According to PBEsol, tetragonal NiAu8 (I4/mmm) (-1% [100] uniaxial strain) has a density of states within about 0.2 eV of the Fermi level of 0.385 states/eV per atom, an energy relative to the unstrained cell of 0.378 meV/atom and a uniaxial stress, positive in tension of -0.685 GPa.
According to PBEsol, tetragonal HgFeRh4Al2 (P4/mmm) has a density of states within about 0.2 eV of the Fermi level of 0.278 states/eV per atom, a spin polarisation near the Fermi level of -24.74 %, a shear modulus (Hill average) of 79.76 GPa, a Young's modulus (Hill average) of 212.0 GPa, an elastic constant C11 of 319.9 GPa and an elastic constant C12 of 125.2 GPa.
According to PBEsol+SOC, SmAgAuGa2 (P4/nmm) has a density of states within about 0.2 eV of the Fermi level of 2.309 states/eV per atom, a largest spin moment on one atom of 5.408 μB and a largest orbital moment on one atom, in size of 2.114 μB.
According to PBEsol, orthorhombic Ti4N (Cmce) has a density of states within about 0.2 eV of the Fermi level of 0.706 states/eV per atom.